Calculated properties

surface-hydroxylated (0001) α-Al2O3 (areal density of bridging OH = 15.3 nm⁻²), surface O atom (bonded to H and 2 Al, and to Cu of the adsorbate; donating 2 H bonds to O; level with the adsorbate-free surface's top heavy atom) beside the adsorbed product of the step O-H* + [Cu(iPr-amd)]2 → O-Cu2(iPr-amd)* + HiPr-amd (iPr-amd = N,N'-diisopropylacetamidinato), surface concentration Γ = 0.73 nm⁻²
functional: r²SCAN ΔSCF on r²SCAN+rVV10 geometries
remark: its lab check passed, but had no case like this; the product may have lower forms
EB(O 1s) (adsorbate-free surface E_vac = 0, calibrated to one experimental line): 536.03 eV
O 1s relative binding energy (substrate line set to zero): 1.79 eV
initial-state part of BE(O 1s) − BE(substrate O 1s): 1.46 eV
screening component of the substrate-referenced oxygen 1s binding-energy shift: 0.33 eV

amorphous HfO2 with 6.7 F per nm², surface O atom (bonded to 3 Hf, and to B of the adsorbate; 2.7 Å below the adsorbate-free surface's top heavy atom) beside intact adsorbed BF3, coverage 0.84 per nm²
functional: PBEsol ΔSCF on r²SCAN+rVV10 geometries
remark: its lab check passed, but had no case like this; one small patch, and a learned potential made the glass; the surface is metastable, as it has a lower form
EB(O 1s) (adsorbate-free surface E_vac = 0, calibrated to one experimental line): 537.30 eV
O 1s relative binding energy (substrate line set to zero): 1.52 eV